Calculated properties

Zr-doped wurtzite Al₀.₇₅Sc₀.₂₅N with Zr on 12.5% of cation sites and charge-compensating vacancies on 4.17% of cation sites, fully relaxed, single Al₂₈Sc₁₂Zr₆N₄₈ SQS, single domain
functional: DFT-PBEsol
remark: not checked against measurements
piezoelectric tensor component e33: 3.24 C/m2
piezoelectric tensor component e31: -0.68 C/m2
piezoelectric tensor component e15: -0.17 C/m2
e31,f: -3.02 C/m2